First-principles data

Be2HgZnS4 (R3m)
functional: DFT-PBEsol
remark: doubtful
static dielectric constant: 11.4

Th4N4I3Br (I4mm, No. 107)
functional: DFT-r2SCAN
static dielectric constant: 17.3